First-principles data

formula	space group	system	theory	remark	highest-frequency Γ mode without LO–TO splitting [cm⁻¹]
Sr2N2Cl	C2/c, no. 15	-2% biaxial strain in the (001) plane	DFT-PBEsol	without LO-TO splitting	1303
CdZn2STe2	I-4m2, no. 119	-1.5% uniaxial strain along [001]	hybrid DFT (HSE06)	without LO-TO splitting	254
Hg4SnSe5	I4/mmm, no. 139	-	MACE-MPA-0 (machine-learned potential)	without LO-TO splitting	129
MgCu4P2	P42/mnm	-2.4% biaxial strain in the (001) plane	DFT (r2SCAN)	without LO-TO splitting	382
Mg2SeTe	R3m, no. 160	-	DFT-PBEsol	without LO-TO splitting	296
MgCd2BeS4	Pm, no. 6	-	SevenNet-0 (machine-learned potential)	without LO-TO splitting	474
Rh3CuAl4	P4/mmm, no. 123	-	DFT (r2SCAN)	without LO-TO splitting	402
In3Al2P2As3	R3m, no. 160	-	MACE-MPA-0 (machine-learned potential)	without LO-TO splitting	355